Computed values

formula  system  functional  r_min(Au-Au) within the cluster [Å]  shortest distance to a surface Ir atom [Å]  total Bader charge of the cluster [e]  total Hirshfeld spin moment of the cluster [Bohr magnetons]  E_adh, frozen free-cluster reference (positive = bound) [eV]
a 3-atom Au cluster on Ir(111)  lowest heaped or upright form  r²SCAN+rVV10  2.61  2.66  -0.17  0.0  6.09